DFT results

DFT (PBEsol) gives LiFe2ZnAs2 in P4mm (+1% uniaxial strain along [001]) a density of states within about 0.2 eV of the Fermi energy of 0.603 states/eV per atom, a strain energy of 0.915 meV per atom and a uniaxial stress σ (positive in tension) of 1.584 GPa.

DFT (PBE) predicts that W2Co2CuAl3 in Pmmm (at 8 GPa) has a lattice parameter a of 3.597 Å, a cell length b of 3.948 Å, a lattice constant c of 7.287 Å, a density ρ of 10.11 g/cc, an average nearest-neighbor distance ⟨dNN⟩ of 2.542 Å and a min. W–1NN distance of 2.537 Å.